DFT results

## YKCs2Br6 [#84]
r2SCAN+rVV10 results
mass density: 4.06 g/cm³
E_coh: 3.70 eV/atom

## ZrPbO3 [#161]
vdW-DF-cx results
mass density: 8.09 g/cm³
signed distance to the hull of all other phases (positive above): 10 meV/atom
experimental value: ZrPbO3 (Pbam): density 8.3 g/cm³

## Sr2BC3N3 [#8]
r2SCAN meta-GGA results
mass density: 2.91 g/cm³
signed distance to the hull of all other phases (positive above): 468 meV/atom
E_coh: 5.62 eV/atom

## IrBaGe [#198]
DFT (PBE) results
mass density: 8.49 g/cm³
signed distance to the hull of all other phases (positive above): -44 meV/atom
E_coh: 4.88 eV/atom
DOS(EF): 0.77 per eV per atom

## Sn4Sr3O5Se6 [#8]
r2SCAN meta-GGA results
mass density: 4.42 g/cm³
signed distance to the hull of all other phases (positive above): 151 meV/atom
E_coh: 4.18 eV/atom

## Sr2Zn2Sb3As [I4mm]
DFT (PBE) results
mass density: 5.73 g/cm³
signed distance to the hull of all other phases (positive above): 21 meV/atom
E_coh: 2.66 eV/atom
DOS(EF): 0.14 per eV per atom

## Si5O8Br4 [#82]
r2SCAN meta-GGA results
mass density: 2.34 g/cm³
signed distance to the hull of all other phases (positive above): 51 meV/atom
E_coh: 5.37 eV/atom

## Mn4O3F4 [#43]
r2SCAN+U results
mass density: 4.44 g/cm³
signed distance to the hull of all other phases (positive above): 126 meV/atom

## BaSrO2 [R-3m]
r2SCAN+rVV10 results
mass density: 5.64 g/cm³
signed distance to the hull of all other phases (positive above): 22 meV/atom
E_coh: 5.38 eV/atom

## CrHgSiF6 [#83]
r2SCAN+U results
mass density: 4.19 g/cm³
signed distance to the hull of all other phases (positive above): 89 meV/atom

## MnCd2K2S4 [#15]
r2SCAN meta-GGA results
mass density: 3.49 g/cm³
E_coh: 3.20 eV/atom

## Pd9RuMn2 [#164]
r2SCAN meta-GGA results
mass density: 10.86 g/cm³
signed distance to the hull of all other phases (positive above): 54 meV/atom
E_coh: 4.34 eV/atom
DOS(EF): 0.67 per eV per atom

## CuBa2O3 [#71]
DFT (PBEsol) results
mass density: 6.35 g/cm³
DOS(EF): 0.23 per eV per atom

## SbAs7 [#160]
r2SCAN+rVV10 results
mass density: 5.73 g/cm³
signed distance to the hull of all other phases (positive above): 19 meV/atom
E_coh: 3.01 eV/atom
DOS(EF): 0.10 per eV per atom

## Ge2TeSe [R3m]
r2SCAN+rVV10 results
mass density: 5.84 g/cm³
signed distance to the hull of all other phases (positive above): 53 meV/atom
E_coh: 3.43 eV/atom

## CrInRb2Cl6 [#225]
r2SCAN+U results
mass density: 3.14 g/cm³
signed distance to the hull of all other phases (positive above): 50 meV/atom

## MnKP [#129]
r2SCAN+rVV10 results
mass density: 3.11 g/cm³
signed distance to the hull of all other phases (positive above): -137 meV/atom
E_coh: 3.34 eV/atom

## Pb15V2S3 [#164]
DFT (PBEsol) results
mass density: 10.35 g/cm³
DOS(EF): 0.66 per eV per atom

## PdMgLa2O6 [#148]
r2SCAN+rVV10 results
mass density: 6.91 g/cm³
signed distance to the hull of all other phases (positive above): -87 meV/atom
E_coh: 5.95 eV/atom

## Na4KRbP2 [#123]
r2SCAN meta-GGA results
mass density: 2.43 g/cm³
signed distance to the hull of all other phases (positive above): 42 meV/atom
E_coh: 1.98 eV/atom

## RbP3O8 [#1]
r2SCAN meta-GGA results
mass density: 2.29 g/cm³
E_coh: 5.04 eV/atom

## RhAs3 [Im-3]
DFT (PBE) results
mass density: 6.93 g/cm³
signed distance to the hull of all other phases (positive above): -59 meV/atom
E_coh: 4.09 eV/atom
DOS(EF): 0.01 per eV per atom
experimental value: density 7.21 g/cm³ (skutterudite, 298 K, X-ray density)

## ReK2I6 [#14]
r2SCAN+rVV10 results
mass density: 4.95 g/cm³
signed distance to the hull of all other phases (positive above): -7 meV/atom
E_coh: 2.86 eV/atom

## RbTaF6 [P63/mmc]
r2SCAN meta-GGA results
mass density: 3.02 g/cm³
E_coh: 5.24 eV/atom

## BHS [#156]
r2SCAN meta-GGA results
mass density: 1.79 g/cm³
E_coh: 4.21 eV/atom

## B2 IrY [#221]
r2SCAN meta-GGA results
mass density: 11.70 g/cm³
signed distance to the hull of all other phases (positive above): -14 meV/atom
E_coh: 6.48 eV/atom
DOS(EF): 0.25 per eV per atom

## Ga2Gd [#141]
r2SCAN meta-GGA results
mass density: 7.72 g/cm³
signed distance to the hull of all other phases (positive above): 14 meV/atom
E_coh: 3.96 eV/atom
DOS(EF): 0.51 per eV per atom

## WP2O7 [#14]
r2SCAN meta-GGA results
mass density: 4.21 g/cm³
signed distance to the hull of all other phases (positive above): 42 meV/atom
E_coh: 5.63 eV/atom

## chalcopyrite MnGeAs2
DFT (PBE) results
mass density: 4.88 g/cm³
signed distance to the hull of all other phases (positive above): 167 meV/atom
E_coh: 3.37 eV/atom

## Ni5Ca2O8 [#71]
PBE+U results
mass density: 5.06 g/cm³
DOS(EF): 0.51 per eV per atom

## FeLa2RbTe5 [#140]
DFT (PBE) results
mass density: 5.73 g/cm³
signed distance to the hull of all other phases (positive above): 128 meV/atom
E_coh: 3.95 eV/atom
DOS(EF): 0.14 per eV per atom

## MnBr2 [Pnnm]
r2SCAN+U+rVV10 results
mass density: 4.50 g/cm³
signed distance to the hull of all other phases (positive above): 39 meV/atom
experimental value: MnBr2 (P-3m1): density 4.385 g/cm³ (298 K, specific gravity 25/4 C)